Compound	Space group	System	Functional	Result
CrIr₇	No. 225	-	r²SCAN+rVV10	density of states within about 0.4 eV of the Fermi level 0.783 states/eV per atom; spin polarisation near the Fermi level 16.01 %; largest spin moment on one atom 2.698 μB
Hf2TiNbSi8	C222	neutral Hf-on-Si antisite (next to 3 Hf, 1 Nb, 9 Si and 1 Ti), 36-atom cell	DFT-PBEsol	density of states within about 0.4 eV of the Fermi level 0.338 states/eV per atom
HfV3O8	Pmmm	-	hybrid DFT (HSE06)	density of states within about 0.4 eV of the Fermi level 0.000 states/eV per atom; largest spin moment on one atom 0.930 μB
Co₂Cu₂Ni	No. 12	-	DFT (LDA)	density of states within about 0.4 eV of the Fermi level 1.057 states/eV per atom; spin polarisation near the Fermi level -61.02 %; largest spin moment on one atom 1.589 μB